Calculated properties

An O atom (bonded to 1 Ga and 2 Zn; 4.00 Å from the defect) at interstitial H (charge -1; as a hydroxyl; nearest metals Zn at 2.4 Å, Zn at 2.4 Å, Zn at 2.5 Å, Zn at 2.6 Å and Ga at 2.7 Å) in amorphous gallium-zinc oxide (1:1 Ga:Zn) was studied in r²SCAN (remark: such values missed their lab check; a learned potential made the glass; metals trap two of the electrons; includes a lasting rearrangement of the glass), where its nuclear quadrupole coupling constant C_Q of ¹⁷O equals 4.77 MHz and its ηQ equals 0.37.
Within HSE06 on r2SCAN geometries, an O atom (bonded to 1 In and 2 Ga at 1.82 to 2.14 Å) in In-Ga-Zn oxide (amorphous, 1:4:1 metal atomic ratio) (pristine, quenched model 6) (remark: such values missed their lab check; a learned potential made the glass) is found to have a nuclear quadrupole coupling constant C_Q of ¹⁷O of 6.37 MHz.
An O atom (bonded to 1 In and 3 Zn; 3.07 Å from the defect) at an O vacancy (charge 0; the missing O was bonded to 1 In and 3 Zn; nearest metals Zn at 1.8 Å, Zn at 1.9 Å, In at 2.2 Å, Zn at 2.8 Å and Zn at 3.4 Å) in amorphous indium-zinc oxide (1:3 In:Zn) was studied in LAK on r2SCAN geometries (remark: such values missed their lab check; a learned potential made the glass), where its nuclear quadrupole coupling constant C_Q of ¹⁷O equals 2.54 MHz.
Within r²SCAN, an O atom (bonded to 1 In and 2 Ga; 3.81 Å from the defect) at an O vacancy (charge +2; the missing O was bonded to 1 In and 2 Ga; nearest metals Ga at 2.0 Å, Ga at 2.1 Å, In at 2.2 Å, Ga at 3.3 Å and Ga at 3.5 Å) in amorphous indium-gallium oxide (1:2 In:Ga) (remark: such values missed their lab check; a learned potential made the glass) is found to have a nuclear quadrupole coupling constant C_Q of ¹⁷O of 4.90 MHz and a ηQ of 0.47.
An O atom (bonded to 2 In and 1 Ga; 3.18 Å from the defect) at an O vacancy (charge 0; the missing O was bonded to 1 In, 1 Ga and 1 Zn; nearest metals Zn at 2.1 Å, In at 2.3 Å, Ga at 2.5 Å, Ga at 2.6 Å and Zn at 3.2 Å) in In-Ga-Zn oxide (amorphous, 3:2:1 metal atomic ratio) was studied in r²SCAN (remark: such values missed their lab check; a learned potential made the glass), where its nuclear quadrupole coupling constant C_Q of ¹⁷O equals -4.14 MHz and its ηQ equals 0.77.
An O atom (bonded to 4 In; 2.51 Å from the defect) at an O vacancy with one H 2.3 Å away (charge -1; as H on metal; the missing O was bonded to 3 In; the metals nearest to the vacant site are In at 1.3 Å, In at 2.0 Å, In at 2.5 Å, In at 3.7 Å and In at 3.8 Å) in amorphous In-Ga oxide (In:Ga = 3:1) was studied in LAK on r2SCAN geometries (remark: such values missed their lab check; a learned potential made the glass; the structure isn't a minimum in HSE06; it may ionize in a larger cell; metals trap two of the electrons, and in HSE06 such forms are almost never as stable as charge +1; the sign means little, as η is near 1), where its nuclear quadrupole coupling constant C_Q of ¹⁷O equals 2.65 MHz.
An O atom (bonded to 1 Ga and 2 Zn; 3.92 Å from the defect) at interstitial H (charge +1; as a hydroxyl; nearest metals Ga at 2.3 Å, Zn at 2.3 Å, Ga at 2.6 Å, Ga at 2.7 Å and Ga at 2.8 Å) in amorphous gallium-zinc oxide (5:1 Ga:Zn) was studied in LAK on r2SCAN geometries (remark: such values missed their lab check; a learned potential made the glass; includes a lasting rearrangement of the glass), where its nuclear quadrupole coupling constant C_Q of ¹⁷O equals 4.95 MHz.
An O atom (bonded to 4 Zn; 2.40 Å from the defect) at interstitial H (charge -1; as H on metal; nearest metals Zn at 1.9 Å, In at 1.9 Å, Zn at 2.1 Å, Zn at 2.2 Å and In at 3.4 Å) in In-Ga-Zn oxide (amorphous, 2:1:3 metal atomic ratio) was studied in r²SCAN (remark: such values missed their lab check; a learned potential made the glass; usually not the lowest form at this charge; includes a lasting rearrangement of the glass), where its nuclear quadrupole coupling constant C_Q of ¹⁷O equals 2.02 MHz and its ηQ equals 0.17.
Within HSE06 on r2SCAN geometries, an O atom (bonded to 2 Ga and 1 Zn at 1.85 to 1.89 Å) in In-Ga-Zn oxide (amorphous, 1:2:1 metal atomic ratio) (pristine, quenched model 7) (remark: such values missed their lab check; a learned potential made the glass) is found to have a nuclear quadrupole coupling constant C_Q of ¹⁷O of 5.29 MHz.
Within r²SCAN, an O atom (bonded to 3 In and 1 Ga at 1.88 to 2.33 Å) in amorphous In-Ga oxide (In:Ga = 2:1) (defect-free, quenched sample 5) (remark: such values missed their lab check; a learned potential made the glass) is found to have a nuclear quadrupole coupling constant C_Q of ¹⁷O of 2.18 MHz and a ηQ of 0.40.
Within r²SCAN, an O atom (bonded to 1 Ga and 3 Zn; 2.90 Å from the defect) at an O vacancy holding one H (charge +1; as H on metal; the missing O was bonded to 2 Ga and 2 Zn; nearest metals Zn at 1.7 Å, Ga at 1.9 Å, Ga at 2.3 Å, Zn at 2.4 Å and Ga at 3.4 Å) in In-Ga-Zn oxide (amorphous, 1:3:2 metal atomic ratio) (remark: such values missed their lab check; a learned potential made the glass) is found to have a nuclear quadrupole coupling constant C_Q of ¹⁷O of 2.91 MHz and a ηQ of 0.65.
Within r²SCAN, an O atom (bonded to 2 In and 1 Ga at 1.81 to 2.18 Å) in In-Ga-Zn oxide (amorphous, 2:3:1 metal atomic ratio) (pristine, quenched model 4) (remark: such values missed their lab check; a learned potential made the glass) is found to have a nuclear quadrupole coupling constant C_Q of ¹⁷O of 5.20 MHz and a ηQ of 0.70.
An O atom (bonded to 1 Ga and 3 Zn; to 1 Ga and 2 Zn without the defect; 2.94 Å from the defect) at an O vacancy (charge 0; the missing O was bonded to 1 Ga and 3 Zn; nearest metals Ga at 1.4 Å, Zn at 1.7 Å, Zn at 2.0 Å, Zn at 2.3 Å and Zn at 3.4 Å) in amorphous gallium-zinc oxide (1:5 Ga:Zn) was studied in HSE06 on r2SCAN geometries (remark: such values missed their lab check; a learned potential made the glass), where its nuclear quadrupole coupling constant C_Q of ¹⁷O equals 3.82 MHz.
Within r²SCAN, an O atom (bonded to 4 In; to 3 In without the defect; 3.60 Å from the defect) at interstitial H (charge +1; as a hydroxyl; nearest metals In at 2.6 Å, In at 2.6 Å, In at 2.7 Å, In at 2.7 Å and In at 2.8 Å) in In-Ga-Zn oxide (amorphous, 5:1:3 metal atomic ratio) (remark: such values missed their lab check; a learned potential made the glass) is found to have a nuclear quadrupole coupling constant C_Q of ¹⁷O of 2.83 MHz and a ηQ of 0.28.
An O atom (bonded to 3 In; 2.96 Å from the defect) at an O vacancy holding one H (charge +1; as H on metal; the missing O was bonded to 2 In and 2 Zn; nearest metals Zn at 1.7 Å, Zn at 1.8 Å, In at 2.5 Å, In at 2.7 Å and Zn at 3.6 Å) in In-Ga-Zn oxide (amorphous, 3:1:1 metal atomic ratio) was studied in LAK on r2SCAN geometries (remark: such values missed their lab check; a learned potential made the glass), where its nuclear quadrupole coupling constant C_Q of ¹⁷O equals 4.81 MHz.
Within LAK on r2SCAN geometries, an O atom (bonded to 1 Ga and 3 Zn; 2.80 Å from the defect) at an O vacancy holding one H (charge +1; as H on metal; the missing O was bonded to 2 Ga and 2 Zn; nearest metals Ga at 2.2 Å, Zn at 2.4 Å, Ga at 2.4 Å, Zn at 2.6 Å and Ga at 3.5 Å) in amorphous gallium-zinc oxide (2:1 Ga:Zn) (remark: such values missed their lab check; a learned potential made the glass) is found to have a nuclear quadrupole coupling constant C_Q of ¹⁷O of -2.19 MHz.
An O atom (bonded to 3 In; 3.52 Å from the defect) at an O vacancy with one H 4.2 Å away (charge -1; as H on metal; the missing O was bonded to 2 In and 1 Zn; the metals nearest to the vacant site are In at 1.6 Å, In at 1.8 Å, Zn at 2.2 Å, Zn at 2.6 Å and In at 3.4 Å) in InGaZnO4 in a low-density amorphous state at 5.24 g/cm³ was studied in HSE06 on r2SCAN geometries (remark: such values missed their lab check; a learned potential made the glass; metals trap two of the electrons, and in HSE06 such forms are almost never as stable as charge +1; the sign means little, as η is near 1), where its nuclear quadrupole coupling constant C_Q of ¹⁷O equals 2.05 MHz.
An O atom (bonded to 3 In at 2.04 to 2.17 Å) in amorphous indium-zinc oxide (2:1 In:Zn) (pristine, quenched model 4) was studied in HSE06 on r2SCAN geometries (remark: such values missed their lab check; a learned potential made the glass), where its nuclear quadrupole coupling constant C_Q of ¹⁷O equals 4.35 MHz.
An O atom (bonded to 2 Ga and 1 Zn at 1.82 to 1.91 Å) in amorphous gallium-zinc oxide (1:2 Ga:Zn) (pristine, quenched model 7) was studied in r²SCAN (remark: such values missed their lab check; a learned potential made the glass), where its nuclear quadrupole coupling constant C_Q of ¹⁷O equals 5.27 MHz and its ηQ equals 0.59.
Within HSE06 on r2SCAN geometries, an O atom (bonded to 4 In; 2.87 Å from the defect) at an O vacancy (charge +2; the missing O was bonded to 3 In; nearest metals In at 2.3 Å, In at 2.5 Å, In at 2.8 Å, In at 3.2 Å and In at 3.2 Å) in amorphous indium-zinc oxide (5:1 In:Zn) (remark: such values missed their lab check; a learned potential made the glass) is found to have a nuclear quadrupole coupling constant C_Q of ¹⁷O of 2.34 MHz.
Within r²SCAN, an O atom (bonded to 2 In and 2 Zn at 1.92 to 2.21 Å) in In-Ga-Zn oxide (amorphous, 1:1:4 metal atomic ratio) (pristine, quenched model 6) (remark: such values missed their lab check; a learned potential made the glass) is found to have a nuclear quadrupole coupling constant C_Q of ¹⁷O of 1.97 MHz and a ηQ of 0.59.
An O atom (bonded to 1 In and 3 Ga at 1.94 to 2.25 Å) in amorphous indium-gallium oxide (1:1 In:Ga) (pristine, quenched model 8) was studied in r²SCAN (remark: such values missed their lab check; a learned potential made the glass), where its nuclear quadrupole coupling constant C_Q of ¹⁷O equals 4.32 MHz and its ηQ equals 0.56.
Within r²SCAN, an O atom (neighbours In at 2.03 Å (which has 4 O), Zn at 2.05 Å (3 O), In at 2.13 Å (5 O), In at 2.29 Å (6 O); 2.96 Å from the defect) at an O vacancy with one H 2.2 Å away (charge -1; as H on metal; the missing O was bonded to 1 In and 3 Zn; the metals nearest to the vacant site are Zn at 1.5 Å, In at 1.9 Å, Zn at 2.4 Å, Zn at 2.5 Å and Zn at 3.7 Å) in In-Ga-Zn oxide (amorphous, 2:1:2 metal atomic ratio) (remark: such values missed their lab check; a learned potential made the glass; metals trap two of the electrons, and in HSE06 such forms are almost never as stable as charge +1) is found to have a nuclear quadrupole coupling constant C_Q of ¹⁷O of -2.42 MHz and a ηQ of 0.77.
Within HSE06 on r2SCAN geometries, an O atom (bonded to 3 Ga; 3.27 Å from the defect) at an O vacancy (charge +2; the missing O was bonded to 3 Ga; nearest metals Ga at 1.9 Å, Ga at 2.1 Å, Ga at 2.4 Å, Ga at 3.5 Å and Ga at 3.5 Å) in Ga2O3 (amorphous) (remark: such values missed their lab check; a learned potential made the glass) is found to have a nuclear quadrupole coupling constant C_Q of ¹⁷O of 3.93 MHz.
Within r²SCAN, an O atom (bonded to 1 In and 3 Zn; 3.88 Å from the defect) at an O vacancy with one H 3.6 Å away (charge -1; as H on metal; the missing O was bonded to 1 In and 3 Zn; the metals nearest to the vacant site are In at 2.0 Å, Zn at 2.1 Å, In at 2.4 Å, In at 2.6 Å and Zn at 3.1 Å) in amorphous indium-zinc oxide (1:1 In:Zn) (remark: such values missed their lab check; a learned potential made the glass; it may ionize in a larger cell; metals trap two of the electrons, and in HSE06 such forms are almost never as stable as charge +1) is found to have a nuclear quadrupole coupling constant C_Q of ¹⁷O of 1.68 MHz and a ηQ of 0.33.
Within r²SCAN, an O atom (bonded to 4 In at 2.09 to 2.38 Å) in In2O3 (amorphous) (pristine, quenched model 6) (remark: such values missed their lab check; a learned potential made the glass) is found to have a nuclear quadrupole coupling constant C_Q of ¹⁷O of 2.68 MHz and a ηQ of 0.41.
An O atom (bonded to 3 In and 1 Zn; 3.84 Å from the defect) at interstitial H (charge -1; as a hydroxyl; nearest metals In at 2.4 Å, In at 2.7 Å, In at 2.8 Å, Ga at 2.9 Å and In at 3.4 Å) in In-Ga-Zn oxide (amorphous, 10:1:1 metal atomic ratio) was studied in HSE06 on r2SCAN geometries (remark: such values missed their lab check; a learned potential made the glass; the structure isn't a minimum in HSE06; it may ionize in a larger cell; metals trap two of the electrons, and in HSE06 such forms are almost never as stable as charge +1; includes a lasting rearrangement of the glass), where its nuclear quadrupole coupling constant C_Q of ¹⁷O equals 3.70 MHz.
An O atom (bonded to 1 In and 2 Ga; to 1 In and 3 Ga without the defect; 2.75 Å from the defect) at an O vacancy holding one H (charge -1; as H on metal; the missing O was bonded to 1 In and 2 Ga; nearest metals Ga at 1.7 Å, In at 1.9 Å, Ga at 2.1 Å, Ga at 3.1 Å and Ga at 3.6 Å) in amorphous In-Ga oxide (In:Ga = 1:5) was studied in r²SCAN (remark: such values missed their lab check; a learned potential made the glass; metals trap two of the electrons, and in HSE06 such forms are almost never as stable as charge +1), where its nuclear quadrupole coupling constant C_Q of ¹⁷O equals 4.39 MHz and its ηQ equals 0.30.